[DFT (r2SCAN)] ordered ZnSnAs0.5P1.5 (C2): second-order elastic constant C44 = 54.0 GPa, second-order elastic constant C55 = 37.6 GPa, second-order elastic constant C66 = 54.2 GPa, second-order elastic constant C15 = -12.2 GPa, second-order elastic constant C25 = 0.0 GPa, second-order elastic constant C35 = 13.1 GPa
[DFT (r2SCAN)] YScSi2O7 (C2): second-order elastic constant C11 = 321 GPa, second-order elastic constant C12 = 96.8 GPa, second-order elastic constant C13 = 118 GPa, second-order elastic constant C22 = 209 GPa, second-order elastic constant C23 = 124 GPa, second-order elastic constant C33 = 229 GPa
[DFT (r2SCAN)] wurtz-stannite Li2CdSnS4: second-order elastic constant C44 = 13.7 GPa, second-order elastic constant C55 = 14.3 GPa, second-order elastic constant C66 = 14.3 GPa
[DFT (r2SCAN)] CaB2C6 (Fmm2): second-order elastic constant C11 = 643 GPa, second-order elastic constant C12 = 1.5 GPa, second-order elastic constant C13 = 102 GPa, second-order elastic constant C22 = 131 GPa, second-order elastic constant C23 = 1.8 GPa, second-order elastic constant C33 = 639 GPa
[DFT (r2SCAN)] Ag2CdSiSeS3 (Cm): second-order elastic constant C46 = 0.1 GPa
[DFT (r2SCAN)] MgTa2S4 (Imm2): second-order elastic constant C44 = 15.6 GPa, second-order elastic constant C55 = 79.6 GPa, second-order elastic constant C66 = 1.1 GPa
[r²SCAN+rVV10 and r²SCAN] InSbSe (Cm): second-order elastic constant C44 = 25.9 GPa, second-order elastic constant C55 = 18.4 GPa, second-order elastic constant C66 = 21.7 GPa, second-order elastic constant C15 = 5.0 GPa, second-order elastic constant C25 = 9.0 GPa, second-order elastic constant C35 = -0.6 GPa
[DFT (r2SCAN)] Ba4Lu6O13 (Iba2): second-order elastic constant C44 = 50.6 GPa, second-order elastic constant C55 = 54.8 GPa, second-order elastic constant C66 = 56.4 GPa
[DFT (r2SCAN)] Ag3Ga2AlSe6 (I-4): second-order elastic constant C16 = 0.2 GPa
[DFT (r2SCAN)] SrPdTeO6 (P312): second-order elastic constant C11 = 221 GPa, second-order elastic constant C12 = 107 GPa, second-order elastic constant C13 = 61.9 GPa, second-order elastic constant C33 = 117 GPa, second-order elastic constant C44 = 44.0 GPa, second-order elastic constant C15 = -14.2 GPa
[PBEsol+U] VMo3Se8 (P-6m2): second-order elastic constant C11 = 163 GPa, second-order elastic constant C12 = 47.0 GPa, second-order elastic constant C13 = 9.1 GPa, second-order elastic constant C33 = 20.3 GPa, second-order elastic constant C44 = 7.6 GPa
[r²SCAN and HSE06] KVP2S7 (C2): second-order elastic constant C46 = 0.3 GPa
[DFT (r2SCAN)] AgAlSeS (Cc): second-order elastic constant C44 = 23.7 GPa, second-order elastic constant C55 = 23.7 GPa, second-order elastic constant C66 = 14.5 GPa, second-order elastic constant C15 = -4.8 GPa, second-order elastic constant C25 = 1.0 GPa, second-order elastic constant C35 = -2.8 GPa
[r²SCAN+rVV10 and r²SCAN] wurtzite CdTe (P63mc): second-order elastic constant C11 = 60.6 GPa, second-order elastic constant C12 = 35.9 GPa, second-order elastic constant C13 = 29.3 GPa, second-order elastic constant C33 = 71.9 GPa, second-order elastic constant C44 = 11.0 GPa
[r²SCAN+U and HSE06] MnCr2GeSe6 (R3): second-order elastic constant C15 = 2.4 GPa
[DFT (r2SCAN)] GaSb3(PO4)6 (R3): second-order elastic constant C15 = -3.1 GPa